Computed values

| Compound | Space group | Case | Method | Remark | Result |
|---|---|---|---|---|---|
| Al2Co3FeTa2 | Pn-3m | - | r2SCAN meta-GGA | - | ΔEf -0.43 eV atom⁻¹ |
| PbS | Pnma | - | r²SCAN+rVV10 | - | net spin moment 0.00 μB per atom |
| PtSe4 | P2_1/c | - | r²SCAN+D4 | - | cell volume per atom 23.0 A^3/atom |
| Sn4Cu4Ti3 | I-42m | - | r2SCAN meta-GGA | - | ΔEf -0.17 eV atom⁻¹ |
| W3Bi17O34 | P1 | - | r²SCAN+U | - | shear modulus of elasticity 28 GPa; Young's modulus (Y) 72 GPa |
| Ti2TlRbO5 | C2/m | - | r2SCAN meta-GGA | - | cell volume per atom 16.4 A^3/atom |
| Zn3TeO4F4 | P2/m | (20-1) surface | band alignment in G0W0 (on r²SCAN's bands) | - | G₀W₀ ionisation potential (IP) 9.95 eV; G0W0 electron affinity of the most stable surface 5.97 eV |
| InBiK2S4 (0 1 0) | P2/c | - | r²SCAN+rVV10 | - | surface energy per unit area 0.45 J/m² |
| PbNd6O4(PO4)4 | P-1 | - | HSE06 hybrid DFT | 4f levels left out | theoretical energy gap 5.55 eV |
| HgAg2GeSe3S | Cm | - | HSE06 with spin-orbit coupling where it matters, averaged at 300 K, over all directions | - | HSE06 mean hole effective mass mh* 0.55 m₀ |
| RaFrSiPN4 | Cmc2_1 | - | r²SCAN+D4 | - | density ρ 6.83 g/cc; energy relative to the most stable decomposition products 23 meV/atom |
| V7Ru8Ga7 | Cmmm | (010) surface | DFT-LDA | - | surface energy per unit area 0.88 J/m² |